When O_i near Al<sub>2</sub>O<sub>3</sub>/As-terminated In<sub>0.5</sub>Ga<sub>0.5</sub>As(001) (2.9 Å into the amorphous Al2O3 from interface 1, the upper As-terminated (001) face of In0.5Ga0.5As against Al2O3, bonded to 3 Al at charge -2) is calculated with TASK (remark: one site in one model; shallow levels aren't counted; includes a wider rearrangement of the stack; the defect moves or rebonds away from this site), the q (E<sub>VBM</sub> ≤ E<sub>F</sub> ≤ E<sub>CBM</sub>, In<sub>0.5</sub>Ga<sub>0.5</sub>As) is -2 e.
We ran HSE06 on an As vacancy near the interface of pseudomorphic In0.5Al0.5As on In0.5Ga0.5As(001) (5.1 Å into the In0.5Al0.5As from interface 1, at a site bonded to 2 Al + 2 In) (remark: one site in one model; shallow levels aren't counted) and found that its q (E<sub>VBM</sub> ≤ E<sub>F</sub> ≤ E<sub>CBM</sub>, In<sub>0.5</sub>Ga<sub>0.5</sub>As) is 1 e.